First-principles data

When the Ga(Zn) defect (site 1 of 3) in ordered Mg1.5Zn1.5La [R3m] (1 in 12) is calculated with GGA-PBEsol, the substitutional energy is -0.41 eV. We ran GGA-PBEsol on the (100) surface plane of Cu5Zn2Al [I4/mmm] (3.7 Å film) (remark: doubtful) and found that its electronic DOS in a window of about ±0.2 eV centered on the Fermi energy is 0.349 states/eV per atom. We ran SOGGA on the Cl(F) defect (site 1 of 6) in PdAgF6 [P-1] (1 in 36) (remark: doubtful: it includes the strain energy of another functional's geometry) and found that its substitutional energy is 1.06 eV. We ran TM on the K(Ra) defect in RaSrHfSnO6 [F-43m] (1 in 4) (remark: doubtful: it includes the strain energy of another functional's geometry) and found that its substitutional energy is 4.10 eV. When the (001) surface plane of Ti2Au [I4/mmm] (16.7 Å film) is calculated with HSE03 (remark: doubtful: it includes the strain energy of another functional's geometry), the surface formation energy is 3.13 J m⁻². When the (10-10) surface of Sc3RhPd2Ga3 [P-62m] (19.0 Å film) is calculated with r²SCAN, the work function φ is 3.88 eV. When the Sn(Ge) defect (5-fold site) in LaCoGe3 [I4mm] (1 in 15) is calculated with r²SCAN+rVV10+SOC, the electronic DOS in a window of about ±0.4 eV centered on the Fermi energy is 0.376 states/eV per atom. When the (110) surface plane of Cs2TlRuF6 [Fm-3m] (9.8 Å film) is calculated with r²SCAN, the mean nearest-neighbour (NN) spacing is 2.265 Å, the geometric slab thickness excluding atomic radii is 8.907 Å and the closest atom–atom distance is 1.957 Å. We ran r²SCAN on the Ni(Pd) defect (next to 4 Pd and 8 V) in V2Pd3 [I4/mmm] (1 in 15) and found that its electronic DOS in a window of about ±0.4 eV centered on the Fermi energy is 0.933 states/eV per atom. We ran optB88-vdW on the (010) surface of Ag2In5Sn [Cm] (4.8 Å film) (remark: doubtful) and found that its electronic DOS in a window of about ±0.2 eV centered on the Fermi energy is 0.407 states/eV per atom. We ran BLYP on the (110) surface plane of SrPbSe2 [P4/mmm] (18.4 Å film) and found that its electron affinity (EA) is 2.51 eV. We ran vdW-DF2 on the (100) surface plane of Pt4CuGa [C2/m] (16.5 Å film) (remark: doubtful: it includes the strain energy of another functional's geometry) and found that its surface formation energy is 1.18 J m⁻². We ran r²SCAN on Mn3Ga2Al [Cmmm] and found that its formation energy from the elements is -0.26 eV atom⁻¹. We ran LDA on an atomically thin sheet of VTe4 [P4/nbm] (1 layer) and found that its total magnetic moment per atom is 0.23 μB per atom. We ran PBEsol+D3(BJ) on the (11-20) surface of Bi2Sb2Te3 [R-3m] (4.4 Å film) (remark: doubtful) and found that its work function φ is 4.29 eV. When Co5Pd [P-3m1] is calculated with GGA-PBEsol, the cell volume per atom is 11.3 A^3/atom. When BaTiAsPO8 [P3] is calculated with HSE (remark: doubtful: it includes the strain energy of another functional's geometry), the mixing enthalpy with respect to P-3 BaTiAs2O8 and P-3 BaTiP2O8 is 4.820 meV atom⁻¹. When the (110) surface plane of WTiO4 [I41md] (4.7 Å film) is calculated with PBEsol+DMFT, the calculated VBM–CBM gap is 0.00 eV. When the (0001) surface plane of Fe2Co3 [R-3m] (8.1 Å film) is calculated with r²SCAN, the electronic DOS in a window of about ±0.2 eV centered on the Fermi energy is 0.663 states/eV per atom, the spin polarisation in the vicinity of the Fermi level is -64.17 %, the largest atomic spin magnetic moment is 3.017 Bohr magnetons and the orbital magnetic moment of the most magnetic element is 0.053 Bohr magnetons. When Pb3SSe2 [P21/m] is calculated with r²SCAN, the cell volume per atom is 28.5 A^3/atom. When the (101) surface of AgAlSe2 [P42/m] (17.2 Å film) is calculated with GGA-PBEsol, the surface formation energy is 0.36 J m⁻². When the (100) surface of UPAs [P4/nmm] (9.5 Å film) is calculated with r²SCAN, the electronic DOS in a window of about ±0.2 eV centered on the Fermi energy is 0.603 states/eV per atom, the spin polarisation in the vicinity of the Fermi level is 73.49 % and the largest atomic spin magnetic moment is 2.110 Bohr magnetons. When the (010) surface plane of PtSeTe [C2/m] (8.0 Å film) is calculated with GGA-PBEsol, the calculated VBM–CBM gap is 0.00 eV. We ran r²SCAN+rVV10 on Al5BN6 [P-62m] and found that its ρ_calc is 2.695 g/cm³, its mean nearest-neighbour (NN) spacing is 1.685 Å, its lattice parameter a is 5.237 Å, its c-axis lattice parameter is 5.960 Å, its mean bond length at the B site for 3-fold coordination is 1.515 Å and its mean bond length at the Al site for 3-fold coordination is 1.796 Å. When ZrTi5Ge3 [Amm2] is calculated with AM05 (remark: doubtful: it includes the strain energy of another functional's geometry), the formation energy from the elements is -0.63 eV atom⁻¹. When the (010) surface plane of WCrO4 [Cmmm] (13.4 Å film) is calculated with r²SCAN (remark: not the ground state), the total magnetic moment per atom is 0.57 μB per atom. When the As(Se) defect (site 3 of 4) in CsTi5Se8 [C2/m] (1 in 16) is calculated with GGA-PBEsol, the substitutional energy is 1.30 eV. When the (001) surface plane of RhPt2 [I41/amd] (11.6 Å film) is calculated with HSE, the work function φ is 5.59 eV. We ran r²SCAN on the neutral Zn(Ru) defect in TiRuZn [I4mm] (27-atom cell, from the pure elements) and found that its ΔEf is 1.69 eV. When a neutral Cl-on-Al antisite in ScAlCl6 [R3] (32-atom cell) is calculated with LDA, the total spin magnetic moment of the cell is 2.001 Bohr magnetons and the largest atomic spin magnetic moment is 0.309 Bohr magnetons. We ran r²SCAN+rVV10 on the neutral Mo(Se) defect (next to 4 Mo) in YMo6Se8 [R-3] (30-atom cell, from the pure elements) and found that its ΔEf is 4.61 eV. When the Lu(Y) defect in 3R delafossite YCuO2 (1 in 7) is calculated with r²SCAN, the substitutional energy is 0.17 eV.